With r²SCAN+rVV10, we obtain for Ruddlesden-Popper Ca3Sn2O7 (stress-free, space group Cmc21, the ideal Ruddlesden-Popper cell's axes a ≤ b) (remark: not checked against measurements) an average a-axis polar displacement of tin atoms of 0.023 angstrom, a b component of the average Sn polar displacement of 0.023 angstrom, a mean polar off-centring of tin along the c axis of 0.000 angstrom and a point-charge polarization with formal ionic charges of 11.7 μC cm⁻².